Simulation summary

When an O atom (in HORu; bonded to H and Ru; accepting an H bond from O) of the adsorbed product of the step O-Ru(C5H5)* + H2O + H2O → O-Ru(OH)* + CpH + H2O (earlier: RuCp2 binds at O-H and loses Cp as CpH) on hydroxylated α-cristobalite SiO₂(101) (single silanols, 4.9 OH/nm²) (coverage = 0.61/nm2) is calculated with HSE06 ΔSCF on r²SCAN+rVV10 geometries (remark: its lab check passed, but had no case like this; the product may have lower forms), the O 1s BE (vs. E_vac of the adsorbate-free surface, one-point calibration to experiment) is 536.95 eV and the ΔEB(O 1s) relative to the substrate line is -1.01 eV. We ran RPBE on rescaled r²SCAN geometries on interstitial H paired with Mo substituting for Ru in Ru in #194 (96-site supercell, pair separation 4.51 Å, 1 common host neighbor, H coordinated by 6 Ru) (remark: not checked against measurements) and found that its E_bind (> 0 attractive, < 0 repulsive) is 0.009 eV. When the aqueous cleavage of the Y-O bond of Y(OH)F(H2O)-OY(OH)2(H2O) (a cluster model of Y2O3) by H3PO4 (3 further explicit waters, etchant at 1 mol/L, a path on which the metal first binds the new group) is calculated with r²SCAN-D4/SMD//B3LYP-D4 (remark: this method missed its lab check; the vibrations don't confirm a saddle; the metal has fewer neighbors than in many solids, so may react far more easily than its film; the metal may hold too few waters; ωB97M-V's barriers on metals are below measured ones; forms with a further bridge, which can be much lower, were left out), the Δ‡G at 25 °C (greatest increase from the reactants or any preceding local minimum) is 35.6 kJ/mol and the log10(k_Eyring/s⁻¹) per bond at 25 °C with 1 mol/L etchant is 6.6. We ran r²SCAN with HSE06 band edges + a polaron self-interaction correction on B incorporated on the Al sublattice in Al₇GaN₈ in #8 (atomically ordered alloy, substitution at the 4b Wyckoff site, 4 neighbouring N atoms, average site–N distance 1.89 Å) and found that its ZPL (e⁻ capture at q = +1) is 4.40 eV, its relaxation energy for electron capture in charge state +1 is 1.26 eV, its average phonon energy ⟨ħω⟩ for electron trapping at a defect of charge +1 is 61 meV, its lower bound to the Huang-Rhys S factor for electron capture at a centre in charge state +1 is 20.8, its classical electron capture barrier ΔEb (initial charge +1) is 1.96 eV and its PL FWHM (300 K, electron capture, initial charge +1) is 0.72 eV. We ran HSE06 on an interstitial H defect in the near-interface region of an Al₂O₃/4H-SiC(0001) stack (2.4 Å into the amorphous Al₂O₃ from interface 2, the C face, (0001̄), of 4H-SiC against Al₂O₃, bonded to 1 O at charge +1, bonded to 2 Al at charge -1) (remark: one site in one model; its depth differs with its charge; this method missed its lab check) and found that its defect level (+1/-1) above EV of 4H-SiC is 1.79 eV, its +1/-1 defect level measured down from the conduction-band bottom of 4H-SiC is 1.35 eV, its Et − Ev (+1/-1), a-Al₂O₃ is 4.01 eV and its trap depth below the conduction band of amorphous Al₂O₃, +1/-1 transition is 1.43 eV. We ran optB88-vdW//rev-vdW-DF2 on cyclo[CH2CH2CH2CH2CH2CH2CH2CH2] adsorbed on Ir(100) (remark: the same calculation in rev-vdW-DF2 missed its lab check on binding energies) and found that its free energy of adsorption with harmonic vibrational contributions at 200 °C and 10 Pa is 0.20 eV, its free energy of adsorption with harmonic vibrational contributions at 300 °C and 10 Pa is 0.45 eV and its free energy of adsorption with harmonic vibrational contributions at 400 °C and 10 Pa is 0.70 eV. We ran G0W0@ωB97X-D3(BJ)//ωB97X-D3(BJ) on gaseous IrH(chd) (name: (1,3-cyclohexadiene)hydridoiridium) (remark: not checked against measurements) and found that its ionisation energy of occupied level 19, counted from the highest, degenerate levels grouped is 26.6 eV. We ran HSE06 on Ta incorporated on the Ga sublattice in zinc-blende GaP in #216 (M_tot = 0 μ_B at q = +2, M_tot = 1 μ_B at q = +1) (remark: such values missed their lab check) and found that its Franck–Condon relaxation energy in charge state +2 after a vertical transition from charge state +1 is 0.13 eV, its dimensionless Huang–Rhys coupling constant S for the defect relaxing in charge state +2 from its charge +1 geometry is 4.9, its ħω_eff, charge state q = +2, along the +2/+1 configuration coordinate is 25 meV, its Franck–Condon relaxation energy in charge state +1 after a vertical transition from charge state +2 is 0.14 eV, its dimensionless Huang–Rhys coupling constant S for the defect relaxing in charge state +1 from its charge +2 geometry is 4.8 and its ħω_eff, charge state q = +1, along the +2/+1 configuration coordinate is 26 meV. We ran PBEsol ΔSCF on r²SCAN+rVV10 geometries on an In atom (in CH3In; bonded to C, and to 2 N of the surface) of reacted InMe3 (split into CH3In (on N) and 2 × CH3 (on Si)) on pristine β-Si₃N₄(101̄0) (coverage = 0.76/nm2) (remark: its lab check passed, but had no case like this; its calibration, in a metal, may not carry over; other products may be lower) and found that its In 3d5/2 BE (vs. E_vac of the adsorbate-free surface, one-point calibration to experiment) is 451.36 eV. We ran DD-r²SCAN on Ta on Cd's site in zinc-blende CdTe in F-43m (net spin 1 μB at charge +2 and 2 μB at charge +1) and found that its (2+/+) thermodynamic transition level above the valence band edge is 0.52 eV and its (2+/+) thermodynamic transition level below the conduction band edge is 1.28 eV. When the reaction ScCp2Cl* → ScCp2* + Cl* on Al/Sc-terminated Al3Sc(111) precovered with 2.5 (Cp) per nm² (surface cell area 2.03 nm²) is calculated with rev-vdW-DF2 (remark: this method missed its lab check on clean surfaces' barriers; the surface itself rearranges), the change in transition-state energy from the clean surface, with both energies relative to the gas is 1.00 eV. When C incorporated on the Al sublattice in corundum (Al₂O₃) (relaxed off-site C configuration, +1 charge state) is calculated with r²SCAN + T-matrix (remark: not checked against measurements; the defect's scattering is probably a little low; a charged defect's resonance can depend on the cell's size), the lowest phonon scattering resonance frequency (sharp or broad) from phase-shift analysis is 7.7 THz.